Within DFT-r2SCAN, tetragonal NiNb2N4 [P4_122] is found to have a magnetization M of 0.0 Bohr magnetons per atom.
Within derived from the RPA on the spins' coupling (on r²SCAN+U's orbitals), Al3CrO6 [R32] is found to have an EFM − E_AFM for the lowest antiparallel configuration (RPA) of 88 meV per magnetic atom.
tetragonal Ta5Ni4Se2 [I4/mmm] was studied in r²SCAN+rVV10, where its magnetization M equals 0.0 Bohr magnetons per atom.
Within DFT-r2SCAN, Mn3Cu4Si [P-6m2] is found to have a maximum magnetic moment on an individual atom of 3.58 Bohr magnetons, a μ_0M_s of 0.00 T, a magnitude of the spin polarization at the Fermi level of 0.00 % and an energetic preference for ferromagnetism over the lowest-lying alternative ordering of -82 meV per magnetic atom.
tetragonal ordered Sc0.8Ga0.2N [I4/m] was studied in DFT-r2SCAN, where its bulk elastic modulus equals 213 GPa.
Within DFT-r2SCAN, the (101) facet of monoclinic AgCuAl2S4 [Pc] is found to have a surface energy of 0.6 J/m².
triclinic Cs5CI4 [P-1] was studied in diffusion Monte Carlo on cohesion (with LDA's fixed nodes, against r²SCAN), where its DMC correction to the cohesive energy equals 0.12 eV atom⁻¹.
Within r²SCAN+U, rhombohedral Ba4Mo2TcO12 [R-3m] is found to have a maximum magnetic moment on an individual atom of 1.59 Bohr magnetons, a μ_0M_s of 0.00 T and an energetic preference for ferromagnetism over the lowest-lying alternative ordering of -46 meV per magnetic atom.
monoclinic ZrNbTe5 [P2_1/m] (spin-restricted) was studied in r²SCAN+rVV10, where its V/N equals 29 A^3/atom.
The (120) facet of orthorhombic ZrTaN3 [Pnma] was studied in DFT-r2SCAN, where its surface energy equals 1.8 J/m².
Within DFT-r2SCAN, tetragonal CoGaAl [I4/mmm] is found to have a V/N of 15 A^3/atom.
Within r²SCAN+U, cubic Cs3Fe3(BO3)4 [P-43m] is found to have a bulk elastic modulus of 65 GPa.